First-principles data

Formula & Space group & Case & Theory & Remark & Result \\
\hline
m-zirconium(IV) oxide & - & Ti_Zr-La_Zr associate, charge -2, spin 1/2, about C1 symmetry, nucleus: O with 1 Ti at 1.92 Å, 1 Zr at 2.05 Å and 1 La at 2.27 Å, 1.92 Å from the atom with the most spin & PBEsol on HSE06 geometries & - & ¹⁷O isotropic hyperfine coupling constant 4.36 MHz; anisotropic ¹⁷O hyperfine coupling constant b (A∥ = a + 2b) -2.38 MHz; oxygen-17 quadrupole coupling constant (QCC) 2.11 MHz; net spin within the atom's Voronoi cell 0.011 electrons \\
HfZrO₄ (hafnium zirconate) & No. 7 & Ti_Hf-Al_Zr associate, polar orthorhombic phase, Hf and Zr in alternate (001) planes, charge -2, spin 1/2, about C1 symmetry, nucleus: O with 1 Al at 1.91 Å, 1 Hf at 2.06 Å and 1 Zr at 2.18 Å, 2.79 Å from the atom with the most spin & r²SCAN on HSE06 geometries & in a test radical the isotropic part was over 25% off the all-electron value & ¹⁷O isotropic hyperfine coupling constant -3.84 MHz; anisotropic ¹⁷O hyperfine coupling constant b (A∥ = a + 2b) -0.91 MHz \\
B1 magnesium monoxide & - & Va_Mg-Ti_Mg associate, charge +1, spin 1/2, about Cs symmetry, nucleus: O with 6 Mg at 2.08 to 2.14 Å, 2.94 Å from the atom with the most spin, mean of 2 alike & PBEsol on HSE06 geometries & HSE06, which gave the structure, may spread the hole too far & ¹⁷O isotropic hyperfine coupling constant -1.15 MHz; anisotropic ¹⁷O hyperfine coupling constant b (A∥ = a + 2b) -6.00 MHz; oxygen-17 quadrupole coupling constant (QCC) -0.72 MHz; net spin within the atom's Voronoi cell 0.037 electrons \\
α-aluminum(III) oxide & - & Os_Al, charge +1, spin 1, about C1 symmetry, nucleus: O with 3 Al at 1.88 to 2.07 Å and 1 Os at 2.00 Å, 2.0 Å from the atom with the most spin & hybrid DFT (HSE06) & not fully relaxed & ¹⁷O isotropic hyperfine coupling constant -3.12 MHz; anisotropic ¹⁷O hyperfine coupling constant b (A∥ = a + 2b) -4.30 MHz; oxygen-17 quadrupole coupling constant (QCC) -3.23 MHz; asymmetry of the EFG tensor 0.81; net spin within the atom's Voronoi cell 0.050 electrons; s-orbital spin population in the atom's PAW sphere 0.001 electrons \\
cubic yttrium sesquioxide & No. 206 & Zr_Y-Zr_Y associate, charge -1, spin 1/2, on the Y site with 6 O at a mean 2.28 Å and the Y site with 6 O at a mean 2.28 Å, about C1 symmetry, nucleus: O with 2 Zr at 2.16 to 2.33 Å and 2 Y at 2.27 to 2.30 Å, 2.16 Å from the atom with the most spin & DD-PBE0 on HSE06 geometries & - & ¹⁷O isotropic hyperfine coupling constant -6.55 MHz; anisotropic ¹⁷O hyperfine coupling constant b (A∥ = a + 2b) -3.64 MHz; oxygen-17 quadrupole coupling constant (QCC) -0.83 MHz; net spin within the atom's Voronoi cell 0.055 electrons \\
antiferrodistortive strontium titanium trioxide & - & Tc_Ti, charge -1, spin 1, about C2h symmetry, nucleus: O with 2 Ti at 1.91 to 2.00 Å and 2 Sr at 2.65 to 2.71 Å, 4.42 Å from the atom with the most spin, mean of 4 alike & r²SCAN on HSE06 geometries & some of the distortion may be the host's own; in a test radical the isotropic part was over 25% off the all-electron value & ¹⁷O isotropic hyperfine coupling constant -0.56 MHz; anisotropic ¹⁷O hyperfine coupling constant b (A∥ = a + 2b) -0.36 MHz \\
monoclinic hafnium(IV) oxide & No. 14 & Hg_Hf, charge -1, spin 1/2, about C1 symmetry, nucleus: O with 3 Hf at 2.13 to 2.20 Å and 1 Hg at 2.36 Å, 2.66 Å from the atom with the most spin & r²SCAN on HSE06 geometries & in a test radical the isotropic part was over 25% off the all-electron value & ¹⁷O isotropic hyperfine coupling constant -21.8 MHz; anisotropic ¹⁷O hyperfine coupling constant b (A∥ = a + 2b) -14.7 MHz \\
beta-gallium sesquioxide & - & Ti_Ga-Ge_Ga associate, charge +1, spin 1/2, on the Ga site with 4 O at a mean 1.84 Å and the Ga site with 6 O at a mean 2.00 Å, about C1 symmetry, nucleus: O with 2 Ga at 1.82 to 1.94 Å and 1 Ti at 2.00 Å, 2.0 Å from the atom with the most spin & hybrid DFT (HSE06) & - & ¹⁷O isotropic hyperfine coupling constant 5.21 MHz; anisotropic ¹⁷O hyperfine coupling constant b (A∥ = a + 2b) -2.29 MHz; oxygen-17 quadrupole coupling constant (QCC) -4.05 MHz; asymmetry of the EFG tensor 0.81; net spin within the atom's Voronoi cell 0.020 electrons; s-orbital spin population in the atom's PAW sphere -0.001 electrons \\
alpha-quartz silicon(IV) oxide & - & Re_Si, charge 0, spin 1/2, about C2 symmetry, nucleus: O with 1 Si at 1.62 Å and 1 Re at 1.89 Å, 1.89 Å from the atom with the most spin, mean of 2 alike & PBEsol on HSE06 geometries & - & ¹⁷O isotropic hyperfine coupling constant -0.40 MHz; anisotropic ¹⁷O hyperfine coupling constant b (A∥ = a + 2b) -11.8 MHz; oxygen-17 quadrupole coupling constant (QCC) -4.48 MHz; net spin within the atom's Voronoi cell 0.078 electrons \\
rutile GeO2 & P42/mnm & Al on Ge's site next to Al on Ge's site, charge -1, spin 1/2, about Cs symmetry, nucleus: O with 1 Ge at 1.97 Å and 2 Al at 1.97 to 2.01 Å, with the most spin & r²SCAN on HSE06 geometries & in a test radical the isotropic part was over 25% off the all-electron value & ¹⁷O isotropic hyperfine coupling constant -70.2 MHz; anisotropic ¹⁷O hyperfine coupling constant b (A∥ = a + 2b) -88.5 MHz \\
B4 zinc monoxide & - & Os_Zn, charge +3, spin 1/2, about Cs symmetry, nucleus: O with 4 Zn at 1.93 to 1.99 Å, 3.94 Å from the atom with the most spin, mean of 2 alike & hybrid DFT (HSE06) & - & ¹⁷O isotropic hyperfine coupling constant -2.96 MHz; anisotropic ¹⁷O hyperfine coupling constant b (A∥ = a + 2b) -0.87 MHz; oxygen-17 quadrupole coupling constant (QCC) -0.47 MHz; asymmetry of the EFG tensor 0.55; net spin within the atom's Voronoi cell 0.004 electrons; Np↑ − Np↓ in the atom's PAW sphere 0.003 electrons \\
bixbyite diindium trioxide & - & Zn_In-Ti_In associate, charge +1, spin 1/2, on the In site with 6 O at a mean 2.19 Å and the In site with 6 O at a mean 2.19 Å, about C1 symmetry, nucleus: O with 4 In at 2.15 to 2.29 Å, 2.66 Å from the atom with the most spin & PBEsol on HSE06 geometries & a lower, rearranged state exists & ¹⁷O isotropic hyperfine coupling constant -7.51 MHz; anisotropic ¹⁷O hyperfine coupling constant b (A∥ = a + 2b) -22.2 MHz; oxygen-17 quadrupole coupling constant (QCC) -1.43 MHz; net spin within the atom's Voronoi cell 0.140 electrons \\
rutile TiO2 & P42/mnm & Al on Ti's site next to F on O's site, charge +1, spin 1/2, about C1 symmetry, nucleus: O with 3 Ti at 1.90 to 2.01 Å, 2.79 Å from the atom with the most spin, mean of 2 alike & PBEsol on HSE06 geometries & - & ¹⁷O isotropic hyperfine coupling constant -3.06 MHz; anisotropic ¹⁷O hyperfine coupling constant b (A∥ = a + 2b) -4.97 MHz; oxygen-17 quadrupole coupling constant (QCC) 0.87 MHz; net spin within the atom's Voronoi cell 0.031 electrons \\
HfSiO₄ (hafnium(IV) silicate) & No. 141 & Ni_Hf, charge -1, spin 3/2, about Cs symmetry, nucleus: O with 1 Si at 1.62 Å, 1 Hf at 2.10 Å and 1 Ni at 2.13 Å, 2.13 Å from the atom with the most spin, mean of 2 alike & hybrid DFT (HSE06) & - & ¹⁷O isotropic hyperfine coupling constant -18.2 MHz; anisotropic ¹⁷O hyperfine coupling constant b (A∥ = a + 2b) -9.90 MHz; oxygen-17 quadrupole coupling constant (QCC) 4.25 MHz; asymmetry of the EFG tensor 0.25; net spin within the atom's Voronoi cell 0.161 electrons; s-orbital spin population in the atom's PAW sphere 0.008 electrons \\
ZrSiO4 & I41/amd & vacancy of Si, charge 0, spin 1, about C1 symmetry, nucleus: O with 1 O at 1.20 Å, part of the defect and with the most spin & PBEsol on HSE06 geometries & a lower, rearranged state exists; the state is in doubt & ¹⁷O isotropic hyperfine coupling constant -18.1 MHz; anisotropic ¹⁷O hyperfine coupling constant b (A∥ = a + 2b) 44.7 MHz; oxygen-17 quadrupole coupling constant (QCC) -8.97 MHz; net spin within the atom's Voronoi cell 0.977 electrons \\